First-principles data

Cu5NiY6Si6 (P-62m, #189), wavelength: 633, thickness: 10 by PBEsol, from the optical spectrum -> plasma energy of the free electrons 2.71 eV
zinc-blende LiF (F-43m) by r2SCAN+rVV10, for one domain at 0 K -> size of the longitudinal piezoelectric coefficient d along c 0.0 pC/N
LiAlSi (P63mc), wavelength: 250, thickness: 10 by PBEsol, for the best-conducting or the mean polarisation -> photon energy at which transitions between bands give an ε2 of 1 for the best-conducting or the mean polarisation 1.03 eV
W2O2Cl3F (Cm, #8) by r2SCAN+rVV10 -> density 5.98 g/cm³, cohesive energy 5.14 eV/atom, states at Fermi level 0.263 per eV per atom